cubic Pd4In3Sb5 (space group P-43m, No. 215), H in an interstitial position (H_i) by DFT (r2SCAN) => interstitial hydrogen binding energy -0.98 eV, partial atomic volume of a single added H atom 10.2 Å^3, change in total magnetization of the cell upon insertion of one H atom 0.00 μB
(10-10) hexagonal InBO3 surface (space group P6322, No. 182) by DFT (r2SCAN) => surface energy per unit area 1.25 J/m2
hexagonal Zr6CuAu2 (space group P-62m, No. 189) by DFT (r2SCAN) => magnetic moment 0.00 μB per atom
Rb2HgBe15NiHf16Te16 (space group P1) by r2SCAN+rVV10 => magnetic moment 0.00 μB per atom
TiO2(B) (space group C2/m, No. 12), (001) surface by DFT (r2SCAN) => surface energy per unit area 0.62 J/m2; vs experiment: TiO2 (rutile, P42/mnm): mean surface energy = 2.2 J/m² (anhydrous surface)
trigonal Mo6Cd7C4O4 (space group P-3m1, No. 164) by DFT (r2SCAN) => volume per atom 14.6 A^3/atom
orthorhombic BaSrLaAlO5 (space group Ima2, No. 46) by PBEsol ΔSCF => Stokes shift of Ce(III) luminescence 0.31 eV
tetragonal NaInTe2 (space group I4/mcm, No. 140) by r2SCAN+rVV10 => D_calc 5.29 g cm⁻³, cohesive energy per atom 2.93 eV per atom
trigonal La4IrCu2Si3HCl (space group P3m1, No. 156) by DFT (r2SCAN) => calculated band-gap energy 0.00 eV
orthorhombic VRu6Ir2 (space group Cmcm, No. 63) by DFT (r2SCAN) => modulus of rigidity 197 GPa, Young's modulus (Y) 493 GPa
Rb2GdScO4 (space group Pbcm) by DFT (r2SCAN) => magnetic moment 0.00 μB per atom
monoclinic MnTi3GeO10 (space group C2/m, No. 12) by r2SCAN+U => ΔEf -2.69 eV per atom
hexagonal La3SnN (space group P63/mmc, No. 194) by DFT (r2SCAN) => largest site-resolved magnetic moment 0.13 μB, μ0M 0.12 T, magnitude of the spin polarization at the Fermi level 29 %
(100) orthorhombic Th2V2O9 surface (space group Cmce, No. 64), on: anion by r2SCAN+U => ΔE_H* (anion site) -0.06 eV
tetragonal CaZnAsF (space group P4/nmm, No. 129) by DFT (r2SCAN) => D_calc 4.79 g cm⁻³, energy relative to the most stable decomposition products 29 meV/atom, cohesive energy per atom 3.88 eV per atom
orthorhombic Pt2GeSi (space group Pmc21, No. 26) by DFT (r2SCAN) => ΔEf -0.57 eV per atom